Computed values

With r2SCAN, we obtain for FeAg$_3$ (Pm-3m, cubic) (remark: not the ground state; doubtful: it includes the strain energy of another functional's geometry) a mixing energy relative to Ag and Fe in the Fm-3m structure of 176.7 meV per atom.